First-principles data

CHfSeZr in No. 187
functional: r²SCAN
average Bader volume of Hf: 12.7 Å^3
average Bader volume of Zr: 13.1 Å^3
average Bader volume of C: 15.1 Å^3
average Bader volume of Se: 23.7 Å^3

Y3InO in P1
functional: r2SCAN+rVV10
d_NN(Y–O): 2.18 Å
minimum In–In interatomic distance: 2.99 Å